Simulation summary

formula	system	theory	remark	energy above the bulk rutile polymorph (P42/mnm) plus free HF at 0 K [meV per cation]	energy of the bulk counterpart above bulk rutile (P42/mnm) [meV per cation]
a free-standing (101) film of 4 cation layers cut from anatase (I41/amd) TiO2	2×1 cell, with 2 HF taken up on each face per 39 Å² cell	one-shot HSE06 on r²SCAN+rVV10 orbitals and geometries	not checked against measurements; these methods wrongly put other TiO2 phases below rutile	-219.6	-90.5